{"compound": "tetradymite-type Bi2Te2Se", "space_group": "R-3m, #166", "system": "atomically thin sheet, number of layers: 2", "method": "r2SCAN", "EA [eV]": 4.55}
{"compound": "Sr3ZrHfTiO9", "space_group": "Amm2", "method": "r2SCAN", "avg. distance from Hf to its 6 NNs [Å]": 2.052}
{"compound": "B20-type manganese monogermanide", "system": "(001) slab, slab thickness = 4.8 Å", "method": "r2SCAN", "magnetic moment per atom [μB/atom]": 1.68}
{"compound": "tetragonal CdPd2La2", "space_group": "P4/mbm, #127", "method": "r2SCAN", "average DOS within approximately ±0.4 eV of the Fermi level [states/eV per atom]": 0.611}
{"compound": "monoclinic Ni4ReMo", "space_group": "C2/m, #12", "method": "PBE", "atomic volume [Å3/atom]": 12.2}
{"compound": "monoclinic Ca5Sr", "space_group": "C2/m, #12", "system": "hafnium incorporated on the strontium sublattice, 1 of 6 replaced", "method": "PBE", "lattice parameter along the a axis [Å]": 6.778, "unit-cell parameter b [Å]": 11.82, "unit-cell edge length c [Å]": 6.783, "avg. dopant–NN distance (12 neighbors) [Å]": 3.733, "ΔV/V (per-atom volumes) [%]": -3.071}
{"compound": "monoclinic AlGa5Sb4As2", "space_group": "C2, #5", "method": "r2SCAN", "atomic volume [Å3/atom]": 26.7}
{"compound": "AlGaB4N6", "space_group": "Pm", "system": "neutral B vacancy (site 3 of 4), 24-atom cell", "method": "LDA", "total magnetization of the cell [Bohr magnetons]": 0.968, "highest spin moment of any atom [Bohr magnetons]": 0.166}
{"compound": "orthorhombic Co2CSe", "space_group": "Pmn21, #31", "system": "(100) slab, slab thickness = 5.6 Å", "method": "PBE", "average DOS within approximately ±0.2 eV of the Fermi level [states/eV per atom]": 0.972}
{"compound": "orthorhombic CuCdGe", "space_group": "Ima2, #46", "method": "PBE", "average DOS within approximately ±0.2 eV of the Fermi level [states/eV per atom]": 0.318}
{"compound": "cubic OsCa2H6", "space_group": "Fm-3m, #225", "system": "(111) slab, slab thickness = 4.1 Å", "method": "PBE0@PBE", "ionization energy [eV]": 5.00}
{"compound": "orthorhombic Al2In2Ba", "space_group": "Imm2, #44", "system": "silicon incorporated on the aluminum sublattice (4-fold site), 25% Si-doped", "method": "PBE", "average DOS within approximately ±0.4 eV of the Fermi level [states/eV per atom]": 0.335}
{"compound": "MnPSe3", "space_group": "C2/m", "system": "sheet, 2 layers", "method": "rVV10", "remark": "not the ground state", "workfunction [eV]": 5.03}
{"compound": "orthorhombic Cu2Ni", "space_group": "Immm, #71", "system": "(100) slab, slab thickness = 3.7 Å", "method": "PBEsol", "workfunction [eV]": 4.59}
{"compound": "AlBAs2", "space_group": "R3m", "system": "(11-20) surface, 7.4 Å film", "method": "PBE", "computed VBM–CBM gap [eV]": 0.72}
{"compound": "hexagonal Co6MoTi", "space_group": "P-6m2, #187", "system": "neutral missing cobalt atom (site 1 of 2), supercell size: 24 atoms", "method": "r2SCAN", "average outward displacement of the defect's nearest neighbors [Å]": -0.013, "largest displacement of a host atom [Å]": 0.102}